DFT results

amorphous InGaZnO4 of low density (5.53 g/cm³), O atom (bonded to 1 In, 1 Ga and 2 Zn; 3.07 Å from the defect) at an O vacancy holding one H (charge -1; as H on metal; the missing O was bonded to 2 In, 1 Ga and 1 Zn; nearest metals Zn at 1.9 Å, Ga at 2.0 Å, In at 2.6 Å, In at 2.8 Å and Ga at 3.2 Å); r²SCAN (remark: not checked against measurements; a learned potential made the glass; metals trap two of the electrons, and in HSE06 such forms are almost never as stable as charge +1; without the cell's charged background, about 0.2 eV higher per unit of positive charge; with the core hole its sign may differ); initial-state O 1s binding-energy shift (relative to its element's mean in the defect-free film): 0.65 eV; initial-state O 1s binding-energy shift (relative to the same atom without the defect): 0.10 eV
amorphous oxide of In and Ga in the atomic ratio 2:1, O atom (bonded to 3 In and 1 Ga; 3.04 Å from the defect) at interstitial H (charge -1; as H on metal; nearest metals In at 1.8 Å, In at 2.2 Å, In at 2.5 Å, In at 3.0 Å and In at 3.2 Å); r²SCAN (remark: not checked against measurements; a learned potential made the glass; usually not the lowest form at this charge; includes a lasting rearrangement of the glass; without the cell's charged background, about 0.2 eV higher per unit of positive charge; with the core hole its sign may differ); initial-state O 1s binding-energy shift (relative to its element's mean in the defect-free film): 0.21 eV; initial-state O 1s binding-energy shift (relative to the same atom without the defect): 0.12 eV